Computed values

At the GGA-PBEsol level, RbTlSnF6 (P3m1) (on the lattice of CsTlSnF6) shows an electron band mass of 1.22 m₀.

At the GGA-PBEsol level, Zr2SrBaO6 (Fm-3m) shows an electron band mass of 0.47 m₀.